crystal & symmetry & system & theory & lowest zone-center optical phonon frequency (negative if imaginary) [cm⁻¹] \\
\hline
K2PbI4 & C2/m & on the lattice of Rb2PbI4 & DFT-PBEsol & 31.94 \\